The H-Si pair (H_i–Si_Al) in alpha-Al2O3 [#167] (charge +1, spin 1/2, about C1 symmetry, nucleus: O with 1 Si at 1.84 Å, 3 Al at 1.91 to 2.01 Å and 1 H at 2.06 Å, 2.06 Å from the atom with the most spin) was studied in r2SCAN on HSE06 geometries (remark: this charge is never the stable one), where its net unpaired spin inside the atomic Voronoi polyhedron equals 0.043 electrons.
Within PBEsol on HSE06 geometries, an interstitial Au atom (Au_i) in alpha-quartz SiO2 (charge 0, spin 1/2, about C1 symmetry, nucleus: Si with 4 O at 1.62 to 1.71 Å and 1 Au at 2.42 Å, 2.42 Å from the atom with the most spin) (remark: this charge is never the stable one) is found to have a net unpaired spin inside the atomic Voronoi polyhedron of 0.071 electrons.
Within r2SCAN on HSE06 geometries, Zn on the Si site (ZnSi) in 4H-SiC [#186] (4H polytype, charge 0, spin 1, on the hexagonal site of Si, about Cs symmetry, nucleus: Si with 4 C at 1.85 to 1.89 Å, 1.85 Å from the atom with the most spin, mean of 2 alike) is found to have a net unpaired spin inside the atomic Voronoi polyhedron of 0.004 electrons.
Se on Si's site in diamond cubic Si [Fd-3m] (charge +1, spin 1/2, about Td symmetry, nucleus: Si with 4 Si at 2.36 Å, 4.5 Å from the atom with the most spin, mean of 6 alike) was studied in HSE06, where its net unpaired spin inside the atomic Voronoi polyhedron equals 0.000 electrons.
The Si-C pair (SiHf–CO) in monoclinic HfO2 (charge +1, spin 1/2, on the O site with 4 Hf at a mean 2.20 Å, about C1 symmetry, nucleus: Hf with 7 O at 2.01 to 2.37 Å, 3.37 Å from the atom with the most spin) was studied in r2SCAN on HSE06 geometries (remark: this charge is never the stable one), where its net unpaired spin inside the atomic Voronoi polyhedron equals 0.006 electrons.
O on N's site next to P on Si's site in beta-Si3N4 [P63/m] (charge +1, spin 1/2, on the N site with 3 Si at a mean 1.73 Å, about Cs symmetry, nucleus: P with 3 N at 1.65 to 1.66 Å, part of the defect and with the most spin) was studied in PBEsol on HSE06 geometries (remark: this charge is never the stable one), where its net unpaired spin inside the atomic Voronoi polyhedron equals 0.494 electrons.
Within r2SCAN on HSE06 geometries, the F-vacancy pair (F_i–V_Ge) in zinc-blende Si0.5Ge0.5 [#216] (an ordered alloy, charge -2, spin 1/2, about Cs symmetry, nucleus: Si with 4 Ge at 2.39 to 2.41 Å, 2.39 Å from the atom with the most spin, mean of 2 alike) is found to have a net unpaired spin inside the atomic Voronoi polyhedron of 0.028 electrons.